* gas-phase ligand exchange MoO2(acac)2 + Si2H6 → MoH(O)2(acac) + CH3C(O)CHC(CH3)OSiH2SiH3, acac: acetylacetonate: r2SCAN-D4//ωB97X-D3(BJ) (remark: not checked against measurements) ΔH of reaction at 298 K 101.3 kJ mol⁻¹